{"compound": "bare cubic TaN(100), distorted", "system": "surface Ta atom (bonded to 5 N, and to O of the adsorbate; level with the adsorbate-free surface's top heavy atom; one of 2 alike) beside reacted O2 (split into 2 × O (on Ta)), coverage 0.65 per nm²", "method": "r2SCAN ΔSCF on r2SCAN+rVV10 geometries", "remark": "its lab check passed, but had no case like this; the thin slab distorts; the surface is metastable, as it has a lower form; the slab is probably too thin, so it may be 0.4 eV off; other products may be lower", "core-level Ta 4f7/2 binding-energy shift (relative to the substrate's own line) [eV]": 0.51, "initial-state part of the Ta 4f7/2 shift (relative to the substrate's own line) [eV]": -0.04, "final-state (screening) part of the Ta 4f7/2 shift (relative to the substrate's own line) [eV]": 0.55}